Simulation summary

Within r²SCAN on r²SCAN+rVV10 geometries, intact adsorbed MeOH on bare 4H-SiC(11-20) (coverage 0.93 per nm²) (remark: at best metastable, as a reacted form is lower) is found to have a ΔE_vac (adsorbate-covered minus adsorbate-free surface) of -0.78 eV.